Calculated properties

1. L12 PtNi₃ [Pm-3m], substitutional Nb on the Pt site (NbPt), 1 out of 8: PET-OMat-S (machine-learned potential) energy of substitution -0.48 eV
2. Sn4Bi2P [R-3m], (10-11) surface, 7.4 Å film: r2SCAN+rVV10 (remark: doubtful: it includes the strain energy of another functional's geometry) specific surface energy 0.49 J m-2
3. L12 PtCu₃: r²SCAN DOS near E_F (about ±0.2 eV) 0.418 states/eV per atom
4. MgScAu₄Al₂ intermetallic [R-3m], neutral vacant Au site (VAu) (next to 4 Al, 6 Au, 1 Mg and 3 Sc), 32-atom supercell, elemental reference states: r²SCAN energy of formation 0.78 eV
5. CsK₃Cu₂P₂ (cesium potassium copper phosphide) [Pm], neutral vacant Cs site (VCs), 32-site supercell: GGA-PBEsol total magnetization of the cell 0.999 μ_B, largest local spin magnetic moment μ_spin 0.045 μ_B
6. TaPtAl intermetallic [F-43m], (110) facet, slab thickness = 10.6 Å: r²SCAN specific surface energy 2.59 J m-2
7. trirutile zinc tantalate (001), slab thickness = 13.7 Å: PET-OMat-S (machine-learned potential) specific surface energy 1.67 J m-2
8. Fe4IrAl5 [P4/mmm], (110) surface, 8.2 Å film: HSE net spin moment 1.05 μ_B/atom
9. MoCrC (molybdenum chromium carbide) [P3m1], neutral Cr on the Mo site (CrMo), 27-site supercell: HSE DOS near E_F (about ±0.4 eV) 0.501 states/eV per atom
10. BaMgAsH [P3m1]: r²SCAN atomic volume 22.5 Å³/atom
11. Ti2HgCl4 [C2/m]: MACE-MPA-0+D3(BJ) (machine-learned potential) G_H 9.79 GPa, Young's modulus (Voigt–Reuss–Hill average) 24.12 GPa, polycrystalline Poisson's ratio ν (Hill average) 0.232
12. InAu₂Sb (indium gold antimonide) [P-6m2], neutral Sb on the In site (SbIn), 32-site supercell: GGA-PBEsol DOS near E_F (about ±0.4 eV) 0.400 states/eV per atom
13. ScGa2N3 [Cmc21]: r²SCAN formation energy -1.03 eV atom⁻¹
14. CoPd5Cu6Sn4 [Fmmm]: HISS DOS near E_F (about ±0.4 eV) 0.277 states/eV per atom, spin polarisation near the Fermi level 1.87 %, largest local spin magnetic moment μ_spin 1.943 μ_B
15. Sc₃Ir₂NiSn₃ intermetallic [P31m], neutral Sn on the Ir site (SnIr), 27-site supercell: HSE DOS near E_F (about ±0.4 eV) 0.261 states/eV per atom
16. Y₂ScIn₂ intermetallic [P4/mbm], (100) facet, slab thickness = 15.6 Å: LDA (remark: doubtful: it includes the strain energy of another functional's geometry) specific surface energy 1.48 J m-2
17. Pt₄Pd₅Zn intermetallic [Pmmm], (110) facet, slab thickness = 9.0 Å: r²SCAN average nearest-neighbor distance ⟨d_NN⟩ 2.716 Å, film thickness (nucleus to nucleus) 6.930 Å, minimum nearest-neighbour distance 2.676 Å
18. La2MnIr4As3 [P-4m2]: PBEsol+DMFT (remark: not the ground state) maximum dynamically screened moment of a d shell in the paramagnetic state 3.459 μ_B, largest instantaneous d-electron local moment 3.641 μ_B
19. RhPt₃Al₄ intermetallic [R3], substitutional Zn on the Pt site (ZnPt), 1 out of 12: HSE energy of substitution 1.33 eV
20. Pb₃SnSeTe₃ [Pmm2]: HISS calculated largest gap near E_F 0.734 eV, calculated energy gap between occupied and unoccupied states 0.734 eV
21. YPd3Al2 [P63/mmc], Zn substituting for Pd (4-fold site), 1 in 24: r²SCAN energy of substitution 1.40 eV
22. magnesium hafnate (MgHfO₃) [R-3], neutral vacant Mg site (VMg), 70-atom supercell, elemental reference states: HSE (remark: doubtful: it includes the strain energy of another functional's geometry) energy of formation 10.44 eV
23. Y₄ScP₅ (yttrium scandium phosphide) [I4/m], neutral vacant P site (VP) (next to 2 Sc and 4 Y), 30-atom supercell, elemental reference states: r²SCAN energy of formation 3.27 eV
24. MgRh₂Zn₃Si₂ (magnesium rhodium zinc silicide) [P3m1], substitutional Bi on the Si site (BiSi) (site 1 of 2), 1 out of 8: r²SCAN energy of substitution 2.12 eV